Calculations on N-decorated O vacancy near the interface of amorphous SiO2 on amorphous InGaZnO4 (d_int = 1.2 Å (in a-InGaZnO4, from interface #2)) with HISS (remark: one site in one model; shallow levels aren't counted; includes a wider rearrangement of the stack; a charge that is stable in HSE06 wasn't tried in r2SCAN) yield a stable charge with the Fermi level at the VBM of amorphous InGaZnO4 of 3 e and a stable charge with the Fermi level at the CBM of amorphous InGaZnO4 of -1 e.